First-principles data

compound; symmetry; system; functional; remark; result
P21/c ZrO2 doped with 12.5% Ge on cation sites, the dopants filling adjacent cation planes in turn perpendicular to the b axis of the polar phase; -; no applied stress or strain, modeled with a Zr28Ge4O64 cell; DFT-LDA; -; "mean static dielectric constant at fixed strain 18.9; smallest principal static relative permittivity, strain-clamped 16.5; intermediate principal value of the clamped static dielectric tensor 19.4; largest principal low-frequency dielectric constant, clamped (fixed strain) 20.8"
a-SiO2 with a surface OH coverage of 4.1 per nm²; -; "TiCl4 adsorbed on a full inhibitor layer of acetic acid (bound by AcOH + OH* → C2H3O2* + H2O; 3.4 per nm²), slab cell with a surface area of 1.45 nm²"; transition-state theory on optB88-vdW//r2SCAN+rVV10; "not checked against measurements; one patch of a glass that a learned potential made; the slab has a lower form; with estimated vibrations"; "molecular desorption activation energy from the local Arrhenius slope at 250 °C 0.87 eV; log10 of the molecular desorption rate constant in s⁻¹ at 150 °C 7.3; log10 of the molecular desorption rate constant in s⁻¹ at 250 °C 9.3; log10 of the molecular desorption rate constant in s⁻¹ at 350 °C 10.6"
zinc-blende SiGe; F-43m; vacancy of Si, an ordered alloy, charge -1, spin 3/2, about Td symmetry, nucleus: Si with 4 Ge at 2.40 to 2.41 Å, 4.76 Å from the atom with the most spin, mean of 12 alike; HSE; -; "Voronoi atomic spin population ρ -0.001 electrons; atomic p spin population ρ_p (PAW sphere) -0.001 electrons"
freestanding (100)-oriented rutile TiO2 (P42/mnm) film 6 cation layers thick; -; 2×2 slab model with a 54 Å² cross section, 8 H2O added to each of its two faces; one-shot HSE06 on r2SCAN+rVV10 orbitals and geometries; the same calculation in r2SCAN+rVV10 missed its lab check; "surface energy σ (mean of both faces, relative to the crystal and free H2O at 0 K) -0.8 J/m²; ΔE per adsorbed H2O with respect to the clean film (negative when adsorption is favored) -0.641 eV"
one adsorbed Ru atom on a (100)-oriented Cu substrate compressed by 1.5% along both in-plane directions; -; -; RPBE; the same calculation in r2SCAN+rVV10 missed its lab check on metal adatoms; atomic adsorption energy with respect to the isolated atom (negative means binding) -3.159 eV
shorted thin-film capacitor of wurtzite-structured Al0.67Sc0.33N(0001) with Hf-terminated HfN(111) as top and bottom electrodes; -; thickness = 8 cation planes, lower-concentration cation in ordered zigzag chains, misfit strain applied to the rock-salt HfN electrodes, abrupt interfaces and a single domain assumed; RPBE on r2SCAN+rVV10 geometries; "the same calculation in r2SCAN+rVV10 missed its lab check; a band edge is near the Fermi level in r2SCAN+rVV10, so carriers may spill into the film; includes any change in the interface's bonding"; electron barrier change ΔΦ_n upon polarization switching (away from the electrode minus toward it) 0.42 eV
wurtzite aluminium nitride; -; substitutional phosphorus impurity at the aluminum site (PAl), neutral charge state; GGA-PBEsol; -; "radial distance R of the 3 nearest N atoms from P 1.79 angstrom; P–N bond-stretching force constant (3 nearest N neighbours) 9.4 eV/Å²; d(P–N) for the 4th nearest N atom 2.78 angstrom; P–N stretching force constant for the 4th nearest N atom 0.9 eV/Å²"
an O dangling bond (backed by one Si) with F in place of the O near the interface of SiO2 on Si(001); -; 4.0 Å into the amorphous SiO2 from interface 1; HISS; "one site in one model; not checked against measurements"; passivation reaction energy (negative if exothermic) exchanging atoms with F2 molecules and O2 molecules (Fermi level at mid-gap of Si) -2.65 eV
polar orthorhombic (Pca21) Hf0.5Zr0.5O2 with Ce on 6.25% of the cation sites; -; clamped to the polar phase's (111) plane at +2% biaxial strain, in its own lowest orientation, one quasi-random Hf15Zr15Ce2O64 cell; HSE06 on r2SCAN+rVV10 geometries; not checked against measurements; calculated bandgap energy (counting any defect levels) 3.9 eV
dissociation step *MoO2(CH3)Br → *MoO2Br + *CH3 on the (111) facet of Mo; -; -; optB88-vdW//rev-vdW-DF2; this method puts whole depositions too far uphill; Δ_rE for separately adsorbed species -0.35 eV
Ba2Nb5O9; P4/mmm; r2SCAN structure; HSE; -; average Fermi velocity 6.93 ×10⁵ m/s
(10-12) Al5W surface; P6322; outer planes as cut: AlW/Al2/AlW/Al2 at depths of 0.0/0.5/1.0/1.5 Å; RPBE//rev-vdW-DF2; not checked against measurements; surface energy σ (at mid-range chemical potentials) 2.0 J/m²
bare (0001) β-Si3N4; -; "surface N atom (bonded to 2 Si, and to C of the adsorbate; 0.3 Å below the adsorbate-free surface's top heavy atom; one of 2 alike) beside intact adsorbed aniline, coverage = 0.67/nm2"; r2SCAN+rVV10; the surface is metastable, as it has a lower form; "interatomic distance between bonded N and Si atoms 1.70 angstrom; surface–adsorbate N–C bond length 1.49 angstrom"
the gas-phase dissociative ionization e⁻ + MoCpH(CO) → MoCpH + CO⁺ + 2 e⁻; -; -; r2SCAN-D4//ωB97X-D3(BJ); "not checked against measurements; a ground state's spin is unsure"; thermodynamic threshold energy at 0 K 15.92 eV
Pd2Ta; Immm; -; r²SCAN; not checked against measurements; "ρ₀λ product along a (constant mean free path approximation) 7.20 ×10⁻¹⁶ Ω m²; ρ₀λ product along b (constant mean free path approximation) 8.12 ×10⁻¹⁶ Ω m²; ρ₀λ product along c (constant mean free path approximation) 19.1 ×10⁻¹⁶ Ω m²; product of bulk resistivity and electron mean free path, averaged over current directions, with constant mean free path 9.54 ×10⁻¹⁶ Ω m²"
gas-phase reaction Cr(CO)5(SMe2) → Cr(CO)5 + Me2S; -; -; r2SCAN-D4//PBE0-D3(BJ); this method missed its lab check; ΔH_diss(298 K) of the bond 143.6 kJ mol⁻¹